Relaxed structures from a DFT study of Ni(iPr-amd)2 adsorbed on Al/Ni-terminated NiAl(110) precovered with 8.5 H per nm²

They can include metastable forms and reference structures, such as a clean host or a free molecule. Learned potentials proposed many of the starting structures, and made any amorphous part.

A slab (Al56C16H48N4Ni57), relaxed in rev-vdW-DF2 with the first 56 atoms held:
181
Lattice="14.112 0 0 -4.704 11.6418 0 0 0 27.5" pbc="T T F"
Ni 0 0 6
Ni 7.056 0 6
Al 4.704 0.832 6
Al 11.76 0.832 6
Ni 2.352 1.663 6
Ni 9.408 1.663 6
Al 0 2.495 6
Al 7.056 2.495 6
Ni 4.704 3.326 6
Ni 11.76 3.326 6
Al 2.352 4.158 6
Al 9.408 4.158 6
Ni 0 4.989 6
Ni 7.056 4.989 6
Al -2.352 5.821 6
Al 4.704 5.821 6
Ni 2.352 6.652 6
Ni 9.408 6.652 6
Al 0 7.484 6
Al 7.056 7.484 6
Ni -2.352 8.316 6
Ni 4.704 8.316 6
Al 2.352 9.147 6
Al 9.408 9.147 6
Ni 0 9.979 6
Ni 7.056 9.979 6
Al -2.352 10.81 6
Al 4.704 10.81 6
Ni 3.528 0 8.037
Ni 10.584 0 8.037
Al 1.176 0.832 8.037
Al 8.232 0.832 8.037
Ni 5.88 1.663 8.037
Ni 12.936 1.663 8.037
Al 3.528 2.495 8.037
Al 10.584 2.495 8.037
Ni 1.176 3.326 8.037
Ni 8.232 3.326 8.037
Al -1.176 4.158 8.037
Al 5.88 4.158 8.037
Ni 3.528 4.989 8.037
Ni 10.584 4.989 8.037
Al 1.176 5.821 8.037
Al 8.232 5.821 8.037
Ni -1.176 6.652 8.037
Ni 5.88 6.652 8.037
Al 3.528 7.484 8.037
Al 10.584 7.484 8.037
Ni 1.176 8.316 8.037
Ni 8.232 8.316 8.037
Al -1.176 9.147 8.037
Al 5.88 9.147 8.037
Ni -3.528 9.979 8.037
Ni 3.528 9.979 8.037
Al 1.176 10.81 8.037
Al 8.232 10.81 8.037
Al 4.707 0.834 10.047
Al -0.013 2.481 10.044
Al 7.055 2.484 10.039
Al 2.372 4.165 10.027
Al 9.404 4.153 10.037
Al 4.694 5.815 10.043
Al 7.038 7.495 10.028
Al 2.33 9.149 10.035
Al 9.393 9.166 10.033
Al -2.364 10.843 10.035
Al 4.713 10.813 10.038
Ni 2.358 1.672 10.102
Ni 4.709 3.324 10.084
Ni 0.026 4.966 10.056
Ni 7.039 4.984 10.087
Al -2.318 5.838 10.061
Ni 2.34 6.671 10.089
Ni 9.415 6.66 10.076
Al -0.026 7.473 10.083
Ni 4.67 8.305 10.087
Ni -2.368 8.362 10.052
Ni -0.024 9.97 10.087
Ni 2.357 11.635 10.084
Al 11.763 0.848 10.155
Ni 9.444 1.691 10.162
Ni 11.721 3.33 10.196
Ni 7.1 10.02 10.175
Ni 9.369 11.625 10.194
Ni 1.237 3.311 12.018
Ni 10.56 5.02 12.028
Al 8.207 5.812 12.048
Al 10.601 7.517 12.033
Ni 8.224 8.306 12.041
Ni -3.533 9.985 12.031
Ni 3.542 0.011 12.109
Al 1.195 0.844 12.131
Al 8.217 0.823 12.084
Ni 5.88 1.664 12.127
Ni 13.02 1.706 12.148
Al 3.554 2.504 12.115
Ni 8.214 3.311 12.057
Al 5.861 4.143 12.105
Al -1.142 4.193 12.085
Ni 3.524 5.004 12.118
Al 1.173 5.83 12.076
Ni 5.861 6.632 12.091
Al 3.52 7.487 12.102
Ni 1.176 8.342 12.119
Al 5.855 9.141 12.05
Al -1.194 9.16 12.078
Ni 3.481 9.959 12.083
Al 1.161 10.815 12.078
Ni 5.795 11.596 12.102
Ni -1.115 6.641 12.415
Al 10.633 2.476 12.504
Al 8.173 10.853 12.571
H 9.194 4.426 12.928
H 9.563 8.88 12.93
H 4.877 0.591 13.034
H 7.229 2.248 13.014
H -0.086 2.814 12.971
H 2.166 4.416 12.97
H 4.526 6.082 13.034
H 11.443 6.232 13.019
H 7.261 7.181 12.971
H 2.532 8.882 13.044
H -2.485 11.017 12.976
H 4.453 11.013 12.994
H -0.224 7.945 13.113
H -0.415 5.537 13.327
Ni 11.771 0.803 14.306
H 6.361 8.588 14.309
N 10.761 2.486 14.499
H 12.47 3.659 14.604
N 8.215 10.883 14.613
H 1.525 3.157 14.678
H 10.331 5.202 14.672
H -3.76 9.316 14.82
H 5.609 10.128 14.835
H 8.46 3.709 14.933
H 3.157 10.649 14.934
C 6.278 9.312 15.131
C 9.493 11.282 15.143
N 0.292 0.894 15.327
C 9.691 1.986 15.301
C 11.595 3.496 15.26
H 2.418 0.903 15.423
H -2.606 10.545 15.376
C 10.931 4.855 15.522
H 8.339 8.969 15.529
C 7.646 9.831 15.546
C -3.636 10.18 15.482
H 7.011 0.432 15.568
N 9.87 0.762 15.656
H 7.601 2.357 15.699
C 1.648 2.886 15.734
C 8.552 2.901 15.667
H 11.724 5.602 15.689
C 2.946 11.223 15.847
C 1.547 1.375 15.926
H 5.82 8.759 15.967
H 2.63 3.255 16.07
H 0.867 3.402 16.312
H 12.683 2.003 16.432
H 10.299 4.833 16.421
C 8.949 0.009 16.535
H -3.763 9.835 16.52
H 2.368 10.578 16.527
C 12.107 2.926 16.585
H 8.72 3.348 16.659
H 4.79 10.722 16.758
C 7.576 10.38 16.981
H 6.928 11.268 17.012
H -1.344 3.667 17.062
H 11.275 2.729 17.28
C 1.6 1.048 17.425
H 8.558 10.674 17.374
H -3.071 11.611 17.626
H 7.161 9.614 17.653
H 8.004 1.524 17.833
C 8.709 0.684 17.892
H 0.714 1.466 17.928
H 2.494 1.503 17.875
H 9.653 1.049 18.323
H 3.581 11.586 18.587
